First-principles data

Compound, System, Method, Pt-F distance (bond that the reaction breaks) [Å], Pt-F Mayer bond order (bond that the reaction breaks), H-N distance (bond that the reaction breaks) [Å], H-N Mayer bond order (bond that the reaction breaks), Pt-N distance (bond that the reaction forms) [Å], Pt-N Mayer bond order (bond that the reaction forms)
the product complex of the gas-phase protolysis PtF6 + N2H4 → Pt(NH2NH)F5 + HF, triplet, ωB97X-D3(BJ), 3.63, 0.00, 2.74, 0.00, 2.01, 0.71